Simulation summary

| crystal | space group | case | functional | remark | result |
|---|---|---|---|---|---|
| TaFe4Rh | F-43m | Ni substituting for Fe, 1 in 16 | PBEsol+DMFT | - | largest lasting moment of a d shell in the paramagnet 1.234 μB; largest instantaneous moment of a d shell 2.090 μB |
| CdZn3SSe2Te | Ima2, No. 46 | - | Stillinger-Weber (force field) | - | transverse speed of sound in a polycrystal 2.497 km/s; elastic Debye temperature 285.3 K |
| Ag3AuHg2O8 | P-1 | - | HSE12 | - | calculated band gap 2.24 eV |
| lead telluride (PbTe2) | Pa-3, No. 205 | - | r²SCAN+rVV10 | - | energy of formation -0.26 eV/atom |
| ordered NbAs0.125P0.875 | Amm2, No. 38 | substitutional lead impurity at the phosphorus site (Pb_P) (site 4 of 5), 1/14 substitution | r²SCAN+rVV10 | - | density of states within about 0.4 eV of the Fermi level 0.353 states/eV per atom |
| Zr2CoGa | P21/m | (100) surface, 10.2 Å film | hybrid DFT (HSE06) | - | calculated band gap 0.00 eV |
| Ca2NCl | P63/mmc, No. 194 | neutral vacancy on the nitrogen sublattice (V_N), 32-atom simulation cell | DFT (r2SCAN) | - | mean outward shift of the defect site's first shell of neighbours 0.111 Å; largest shift of a host atom 0.111 Å |
| stannite Cu2ZnGeSe4 | I-42m | Ta substituting for Cu, 1 in 8 | r²SCAN-L | doubtful: it includes the strain energy of another functional's geometry | substitution energy 1.55 eV |
| Y2IrNi | Amm2 | (010) surface, 5.8 Å film | DFT (r2SCAN) | - | work function 3.69 eV |
| CuNiAl4Ru4 intermetallic | P4/m, No. 83 | - | PET-OMat-S (machine-learned potential) | - | elastic Debye temperature 471.5 K |
| PdAuBi4 intermetallic | P21/c, No. 14 | (010) facet, 10.2 Å slab | hybrid DFT (HSE06) | - | calculated band gap 0.00 eV |
| RbLiCuAs | P21/m | - | DFT-PBEsol | doubtful | static permittivity 16.1 |
| Ba2Pd4SbBi3 | C222, No. 21 | substitutional silicon impurity at the bismuth site (Si_Bi) (4-fold site), 1/9 substitution | hybrid DFT (HSE06) | - | substitution energy 0.03 eV |
| sodium tin fluoride (Na2SnF6) | P42/mnm, No. 136 | neutral interstitial sodium (Na_i), 36-atom simulation cell | DFT-PBEsol | - | calculated widest gap near the Fermi level 4.933 eV; calculated gap between filled and empty levels 0.000 eV |
| hafnium sulfide (HfS2) | R-3m, No. 166 | - | DFT (LDA) | - | volume 21.5 Å³/atom |
| Li2SrAsH | Cmcm | (100) surface, 4.2 Å film | SCAN | - | electron affinity 1.86 eV |
| IrPt4Pd3 intermetallic | I4/mmm, No. 139 | (100) facet, 5.8 Å slab | DFT (r2SCAN) | - | mean distance to the nearest neighbour 2.704 Å; distance between the film's outermost nuclei 4.034 Å; shortest distance between two atoms 2.664 Å |
| MoB | - | (100) film, about 8 Å thick | DFT (r2SCAN) | - | density of states within about 0.2 eV of the Fermi level 0.589 states/eV per atom |
| Pt3Ag2 intermetallic | R-3m, No. 166 | (0001) facet, 11.7 Å slab | TM | doubtful: it includes the strain energy of another functional's geometry | surface energy 1.65 J/m2 |
| Cs2MgPb intermetallic | Cmcm, No. 63 | neutral vacancy on the cesium sublattice (V_Cs), 32-atom simulation cell | MS1 | - | calculated widest gap near the Fermi level 0.227 eV; calculated gap between filled and empty levels 0.000 eV |
| B20 NiSi | P213, No. 198 | substitutional tungsten impurity at the silicon site (W_Si), 1/16 substitution | r²SCAN+SOC | - | substitution energy 0.79 eV |
| FePt2Ga intermetallic | I4/mmm, No. 139 | (100) facet, 3.9 Å slab | SCAN+rVV10 | - | net moment 0.92 μB/atom |
| CoSe | - | sheet | hybrid DFT (HSE06) | - | calculated gap between filled and empty levels 0.000 eV |
| Ga5InN3As3 | P3m1, No. 156 | substitutional silicon impurity at the nitrogen site (Si_N) (site 1 of 3), 1/12 substitution | hybrid DFT (HSE06) | doubtful | net spin moment of the cell 0.500 μB; largest spin moment on one atom 0.070 μB |
| Nb3Ta2CN4 | P-6m2, No. 187 | substitutional zirconium impurity at the niobium site (Zr_Nb) (site 2 of 2), 1/12 substitution | DFT (r2SCAN) | - | lattice constant a 2.976 Å; lattice constant c 14.37 Å; mean distance from the doped site to its 6 nearest neighbours 2.276 Å; change in volume per atom 0.628 % |
| Y3ScIn4 intermetallic | P4/mmm, No. 123 | (110) facet, 12.9 Å slab | HSE12s | doubtful: it includes the strain energy of another functional's geometry | surface energy 0.92 J/m2 |
| lanthanum tantalum oxide (LaTaO4) | Cmc21, No. 36 | substitutional tin impurity at the tantalum site (Sn_Ta), 1/4 substitution | DFT (r2SCAN) | - | net spin moment of the cell 1 μB; largest spin moment on one atom 0.664 μB |
| Cd4AsSe2I | I-42m, No. 121 | - | PET-OMat-S+D3(BJ) (machine-learned potential) | - | volume 31.0 Å³/atom |
| Rb2GeClI2Br | Immm | - | vdW-DF2 | - | volume 40.9 Å³/atom |
| γ2-Al8Mn5 | - | - | DFT-PBEsol | - | density of states within about 0.4 eV of the Fermi level 0.689 states/eV per atom |
| Ir2SbAsS2 | P21 | - | PBE0 | - | calculated band gap 2.80 eV |
| manganese iron cobalt germanide (MnFe4Co6Ge) | Imm2, No. 44 | - | PET-OMat-S (machine-learned potential) | - | transverse speed of sound in a polycrystal 3.128 km/s; elastic Debye temperature 458.3 K |